{"formula": "B1 Cr2 O6 V1", "sg": "P-1", "xc": "r²SCAN", "shear modulus [GPa]": 116, "Young's modulus [GPa]": 294}
{"formula": "S1 Se1 Ta1", "sg": "Pnma", "xc": "r2SCAN+rVV10", "density [g/cm³]": 7.66, "energy above competing phases [meV/atom]": 0}